First-principles data

According to LDA, AuSn$_2$ (111) [Fm$\bar{3}$m] (thickness t = 15.3 Å) has a specific surface energy of 0.57 J m-2.

At the PBE level, TiTaSiGe [Pmmn] shows an a-axis lattice constant of 3.617 Å, a cell length b of 4.654 Å, a cell parameter along the c axis of 7.572 Å, a volumetric mass density of 8.587 g/cm^3, a mean nearest-neighbour (NN) spacing of 2.579 Å and a minimum interatomic distance of 2.540 Å.

At the HSE06 level, InCu$_7$O$_4$ [C2/m] shows a computed largest spacing between adjacent energy levels near the Fermi level of 1.337 eV and a computed gap between the highest occupied and lowest unoccupied levels of 1.337 eV.

At the r2SCAN level, Cd$_{Zn}$ (site 2 of 2) in Zn$_2$HfSnO$_6$ [R3] (1 out of 8) shows an a-axis lattice constant of 5.310 Å, a cell parameter along the c axis of 14.21 Å, a doped-site bond distance d$_{avg}$, averaged over the 3 nearest neighbours of 2.162 Å and a change in average atomic volume of 1.486 %.

At the PBEsol level, CuGaSSe (010) [Cc] (thickness t = 3.8 Å) shows a computed smallest direct gap of 2.121 eV. In experiments on bulk CuGaSSe (I-42d), the optical gap is 1.92 eV (temperature not clearly stated, probably 77 K, absorption).

According to r²SCAN+D3(BJ)-ATM, tetragonal hafnium dioxide has a computed largest spacing between adjacent energy levels near the Fermi level of 5.225 eV and a computed gap between the highest occupied and lowest unoccupied levels of 5.225 eV. Measurements on HfO2 (phase not stated) find a band gap of 5.8 eV (approximate value).

According to PBE, TaW$_2$Si$_6$ (001) [Fmmm] (thickness t = 20.7 Å) has a specific surface energy of 2.23 J m-2.

According to PBE, In2Ga3Sb5 [Cm] has an a-axis lattice constant of 7.825 Å, a cell length b of 4.518 Å and a cell parameter along the c axis of 18.64 Å.

At the PBEsol level, Ga$_4$CO$_4$ [Cmc2$_1$] shows a volume of 13.6 Å³ per atom.

According to r2SCAN, As$_{P}$ (next to 6 Hf and 3 Ru) in HfRuP [P31m] (1 out of 9) has an a-axis lattice constant of 6.421 Å, a cell parameter along the c axis of 3.775 Å, a doped-site bond distance d$_{avg}$, averaged over the 9 nearest neighbours of 2.677 Å and a change in average atomic volume of 0.911 %.

According to PBE+D3, Be4Se3S [P-43m] (remark: doubtful: it includes the strain energy of another functional's geometry) has an energy relative to the composition-weighted average of BeSe and BeS in their F$\bar{4}$3m forms of -36.18 meV atom⁻¹.

At the PET-MAD-S 1.6 (machine-learned potential) level, LiRhAl$_2$ (110) [Fm$\bar{3}$m] (thickness t = 12.7 Å) shows a specific surface energy of 1.39 J m-2.